decomposition of adsorbed CC(O)CHC(CF<sub>2</sub>)O to adsorbed CHC(CF<sub>2</sub>)O and adsorbed CCO on the Cu(111) surface | harmonic transition-state theory on rev-vdW-DF2 (remark: this method missed its lab check on barriers; a lower path, on which other bonds change too, may exist) | log10(k<sub>1</sub>/s⁻¹), forward step, T = 200 °C: 5.4 | log10(k<sub>1</sub>/s⁻¹), forward step, T = 300 °C: 6.8 | log10(k<sub>1</sub>/s⁻¹), forward step, T = 400 °C: 7.9 | log10 of the reverse rate constant in s⁻¹ at 300 °C, per site at unit coverages: 3.5